Simulation summary

Formula & Space group & Case & Functional & Remark & Result \\
\hline
3R-CuRhO2 & - & +0.8% uniaxial strain parallel to [1-100] & PBEsol & - & energy relative to the unstrained cell 0.271 meV/atom; uniaxial stress, positive in tension 1.162 GPa \\
W3MoO12 & Pmm2 & +1.6% biaxial strain in the (001) plane, other dimensions held & PBEsol & doubtful & energy relative to the unstrained cell 11.39 meV/atom \\
GeSi2O6 & #5 & +1% biaxial strain parallel to (001) & SevenNet-l3i5 (machine-learned potential) & - & energy relative to the unstrained cell 0.622 meV/atom; mean in-plane stress, positive in tension 0.719 GPa \\
ordered Sn0.125Si0.875 & #215 & +1% biaxial strain parallel to (001) & PBE & - & energy relative to the unstrained cell 1.917 meV/atom; mean in-plane stress, positive in tension 1.407 GPa \\
ScCu2InO4 & #12 & -1% biaxial strain parallel to (001) & PET-OMAD-S (machine-learned potential) & - & energy relative to the unstrained cell 1.951 meV/atom; mean in-plane stress, positive in tension -2.342 GPa \\
Ca2OsH6 & #225 & +2% biaxial strain parallel to (110) & PBE & - & energy relative to the unstrained cell 2.983 meV/atom; mean in-plane stress, positive in tension 2.381 GPa \\
ordered In0.5Ga0.5As0.5Sb0.5 & #160 & -1.5% biaxial strain parallel to (0001) & PET-OMAD-S (machine-learned potential) & - & energy relative to the unstrained cell 3.336 meV/atom; mean in-plane stress, positive in tension -1.271 GPa \\
zirconium germanate & #119 & +1.5% biaxial strain parallel to (110) & MACE-MPA-0+D3(BJ) (machine-learned potential) & - & energy relative to the unstrained cell 3.833 meV/atom; mean in-plane stress, positive in tension 3.157 GPa \\
InPS4 & #82 & +2% biaxial strain parallel to (001) & LDA & - & energy relative to the unstrained cell 0.881 meV/atom; mean in-plane stress, positive in tension 0.399 GPa \\
CoPd & #12 & biaxially strained by +1% in the (100) plane, cell otherwise fixed & PET-OMat-S (machine-learned potential) & - & energy relative to the unstrained cell 3.170 meV/atom; mean in-plane stress, positive in tension 3.618 GPa \\
FePtNi2 & #25 & +0.75% uniaxial strain parallel to [100] & SevenNet-l3i5 (machine-learned potential) & - & energy relative to the unstrained cell 0.347 meV/atom; uniaxial stress, positive in tension 1.204 GPa \\
wurtzite beryllium oxide & #186 & +3% uniaxial strain parallel to [11-20] & MACE-MPA-0 (machine-learned potential) & - & energy relative to the unstrained cell 6.144 meV/atom; uniaxial stress, positive in tension 9.075 GPa \\
CsLaS2 & #166 & +1% biaxial strain parallel to (0001) & PBE & - & energy relative to the unstrained cell 1.272 meV/atom; mean in-plane stress, positive in tension 0.751 GPa \\
TiMn2 & #194 & biaxially strained by +2% in the (0001) plane, cell otherwise fixed & SevenNet-0 (machine-learned potential) & - & energy relative to the unstrained cell 12.83 meV/atom; mean in-plane stress, positive in tension 7.756 GPa \\
ZrN & P63/mmc & +1% uniaxial strain along [0001] & SevenNet-0 (machine-learned potential) & - & energy relative to the unstrained cell 1.614 meV/atom; uniaxial stress, positive in tension 4.080 GPa \\
MoCr2Si6 & C222 & -0.5% biaxial strain in the (001) plane & PET-OMat-S (machine-learned potential) & - & energy relative to the unstrained cell 0.742 meV/atom; mean in-plane stress, positive in tension -1.930 GPa \\